First-principles data

Calculations on a single Ni adatom at a type-A step edge (square microfacet) of Au(111) with GGA-PBEsol (remark: the same calculation in r2SCAN+rVV10 missed its lab check on metal adatoms) yield a ΔE_ads at the bottom of the step, from the free atom (negative for exothermic adsorption) of -4.407 eV. With RPBE + defect scattering theory, we obtain for a complex of the carbon interstitial and a vacancy on the aluminum sublattice in tetragonal Al3Ti (I4/mmm) (vacancy on the 2b Al site, D022 structure) (remark: not checked against measurements; another form has nearly the same energy) a Δρ0,avg/c in the dilute limit of 13.4 μΩ cm per at.%. With r²SCAN-D4//ωB97X-D3(BJ), we obtain for the gas-phase protolysis Sc(Me-amd)Cp2 + HCOOH → Sc(HCOO)Cp2 + HMe-amd (HMe-amd: N,N'-dimethylacetamidine, Me-amd: N,N'-dimethylacetamidinate) (remark: the same calculation in ωB97M-V missed its lab check on transition metals' reaction enthalpies) a reaction enthalpy ΔHr (298 K) of -51.1 kJ/mol. Calculations on an Al atom (bonded to 4 O at 1.73 to 1.82 Å; 4.1 Å from the defect's centre; 4.6 Å into the amorphous Al2O3 from the interface at the Ga face (0001) of GaN) at interstitial H (charge -1; 3.3 Å into the amorphous Al2O3 from the interface at the Ga face (0001) of GaN) in a stack of Al2O3 on GaN(0001) with PBEsol ΔSCF on HSE06 geometries (remark: atoms' shifts narrowly missed their lab check; one small model of the interface; the glass has partly ordered; includes a wider rearrangement of the stack; the frozen core made Al's shifts 12% off in test molecules) yield an Al 2p BE shift (reference: mean peak position inside the amorphous Al2O3, defect absent) of -0.16 eV, an initial-state contribution to the Al 2p core-level shift relative to the mean line position inside defect-free amorphous Al2O3 of -0.23 eV and a ΔBE(Al 2p), final-state component, w.r.t. avg. BE inside defect-free a-Al2O3 of 0.07 eV. With RPBE on rescaled rev-vdW-DF2 geometries, we obtain for the Mo(111) slab with a single Mg-for-Mo substitution at 0.7 Å depth (remark: the same calculation in rev-vdW-DF2 missed its lab check on pure metals) a substitution energy of Mg for Mo relative to bulk Mg and bulk Mo of 0.57 eV and a segregation energy ΔE_seg referenced to a like site 5.2 Å beneath the surface (negative values favour this site) of -0.73 eV. With GGA-PBEsol, we obtain for the band of the Si-O stretch of O bonded to Hf and Si (mixed with the Si-O stretch of OH bonded to Si; one mode per cell) at the reacting site after the step O-Hf(OMe)3* → O-HfH(OMe)2* + H2C=O (earlier: Hf(OMe)4 monomer binds at O-H and loses OMe as MeOH) on α-cristobalite SiO2(101) with 4.9 single silanols per nm² (1.6 nm² cell) (remark: not checked against measurements; another conformer than in r2SCAN+rVV10; the product may have lower forms) a surface-normal component of the infrared intensity per cell of 280 km/mol. Calculations on the reaction [B(H3SiO4)(OH)2] + H2O ⇌ [B(H3SiO4)(OH)3]⁻ + H⁺ in aqueous solution (ligand, in any protonation state: silicate) with r²SCAN-D4/SMD//B3LYP-D4 with no outer waters and a literature proton hydration energy (remark: the same calculation in ωB97M-V/SMD missed its lab check; the method's mean absolute error on like measurements is 4.0 log units) yield an acidity constant pK_a at 25 °C of 10.2. With r²SCAN+rVV10, we obtain for initially bare tetragonal SrTiO3(001), TiO2-ended, after adsorbing 5.0 HCl per nm² (1.21 nm² cell) (remark: a rebuilt layer, which a real surface needn't reach; from a provisional projection) an ICOHP before modification, averaged over the intact back bonds between Ti and lifted surface O bound to 2 added H of -5.66 eV and a mean post-modification ICOHP of the unbroken back bonds to titanium for a lifted surface oxygen atom bonded to 2 of the added hydrogen atoms of -2.74 eV.